Calculated properties

With PBE+D3(BJ), we obtain for BiSbTe<sub>3</sub> [No. 8] (Cm ordered phase, 48% dissimilar pairs) (remark: doubtful: the gap is so narrow that the bands may be crossed or inverted) a calculated E<sub>gap</sub> of 0.1 eV.